Simulation summary

When three-coordinated Si defect (2 × Si, 1 × O neighbors) near the interface of Si(001) with a SiO2/ZrO2 stack, SiO2 next to the Si (0.6 Å into the Si from interface 1, the upper (001) face of Si against SiO2) is calculated with HISS (remark: one site in one model; shallow levels aren't counted), the stable charge with the Fermi level at the VBM of Si is 1 e and the stable charge with the Fermi level at the CBM of Si is 0.00 e.